- V_N near the Si₃N₄/Si(111) interface, 4.2 Å into the amorphous Si3N4 from interface 2, at a site bonded to 3 Si: HISS (remark: one site in one model; one charge is only metastable; includes a wider rearrangement of the stack; not converged with the cell's size; the same calculation in HSE06 missed its lab check) thermodynamic charge-state transition energy (0/-1) from the top of the silicon valence band 2.07 eV
- model 2 of the SiO₂/Si(001) interface, Si dangling bond (backed by three Si, a centre of the Pb family) near the interface, 1.3 Å into the Si from interface 2: r2SCAN (remark: one site in one model; the same calculation in HSE06 failed its lab check) thermodynamic charge-state transition energy (0/-1) from the top of the silicon valence band 0.49 eV
- interstitial H near the interfaces of the Si(001)/SiO₂/HfO₂ stack, 6.5 Å into the Si from interface 1, the upper (001) face of Si against SiO2, bonded to 2 Si at charge +1, bonded to 1 Si at charge -1: HSE06 (remark: one site in one model; a metastable level; its depth differs with its charge; this method missed its lab check) thermodynamic charge-state transition energy (+1/0) from the top of the silicon valence band 0.90 eV, distance of the (+1/0) trap level below EC of Si 0.22 eV, trap energy ET − EV for the +1/0 transition, with respect to the a-SiO₂ valence band 4.87 eV, depth of the (+1/0) defect level below the conduction band edge of amorphous SiO₂ 2.60 eV, trap energy ET − EV for the +1/0 transition, with respect to the a-HfO₂ valence band 4.11 eV, depth of the (+1/0) defect level below the conduction band edge of amorphous HfO₂ 1.44 eV
- an O vacancy near the interface of HfO2 on Si(001), 5.3 Å into the amorphous HfO2 from interface 1, the upper (001) face of Si against HfO2, at a site bonded to 3 Hf: HSE06 (remark: one site in one model; one charge is only metastable; the glass itself may hold the carrier; this method missed its lab check) thermodynamic charge-state transition energy (+1/0) from the top of the silicon valence band 1.66 eV, distance of the (+1/0) trap level below EC of Si -0.54 eV, trap energy ET − EV for the +1/0 transition, with respect to the a-HfO₂ valence band 4.02 eV, depth of the (+1/0) defect level below the conduction band edge of amorphous HfO₂ 1.54 eV
- V_N near the Si₂N₂O/Si(001) interface, 3.2 Å into the amorphous Si2N2O from interface 2, at a site bonded to 3 Si: HSE06 (remark: one site in one model; a metastable level; this method missed its lab check) thermodynamic charge-state transition energy (0/-1) from the top of the silicon valence band 0.88 eV, distance of the (0/-1) trap level below EC of Si 0.25 eV, trap energy ET − EV for the 0/-1 transition, with respect to the a-Si₂N₂O valence band 2.55 eV, depth of the (0/-1) defect level below the conduction band edge of amorphous Si₂N₂O 2.46 eV
- V_N near the Si₄O₅N₂/Si(001) interface, 0.6 Å into the Si from interface 1, at a site bonded to 3 Si: HSE06 (remark: one site in one model; the carrier is trapped on other atoms nearby; this method missed its lab check) thermodynamic charge-state transition energy (+1/0) from the top of the silicon valence band 0.06 eV, distance of the (+1/0) trap level below EC of Si 1.06 eV, trap energy ET − EV for the +1/0 transition, with respect to the a-Si₄O₅N₂ valence band 2.56 eV, depth of the (+1/0) defect level below the conduction band edge of amorphous Si₄O₅N₂ 3.44 eV, thermodynamic charge-state transition energy (0/-1) from the top of the silicon valence band 0.43 eV, distance of the (0/-1) trap level below EC of Si 0.70 eV
- near-interface trivalent silicon (two Si back bonds, one O back bond), Hf₀.₅Zr₀.₅O₂/SiO₂ bilayer on Si(001), 0.6 Å into the Si from interface 1, the upper (001) face of Si against SiO2: HISS (remark: one site in one model; the same calculation in HSE06 failed its lab check) thermodynamic charge-state transition energy (+1/0) from the top of the silicon valence band 0.51 eV